DFT-PBEsol gives AgCu3Ni2Sn2 (space group Pm) (+2% biaxial strain in the (001) plane, other dimensions held) a mean nearest-neighbor separation of 2.614 Å, a minimum first-shell distance around Ni of 2.625 Å and a maximum first-shell bond length around nickel of 2.949 Å. DFT-PBE gives hexagonal GeMnPd (space group No. 189) (lattice fixed to that of TiPdGe) a mean nearest-neighbor separation of 2.567 Å and a ⟨dNN⟩ (Mn site, 11-fold coordination) of 2.867 Å. DFT-PBE predicts that trigonal ordered K0.5Na0.5Cl (space group No. 164) (+1.5% (0001) biaxial strain, out-of-plane dimension fixed) has a mean nearest-neighbor separation of 2.997 Å, a minimum first-shell distance around K of 3.167 Å and a maximum first-shell bond length around potassium of 3.167 Å. DFT-PBE gives orthorhombic AlAs2In2Sb (space group No. 44) ([010], [001] shear strain component = +0.75%) a mean nearest-neighbor separation of 2.630 Å, a minimum first-shell distance around Al of 2.548 Å and a maximum first-shell bond length around aluminum of 2.678 Å.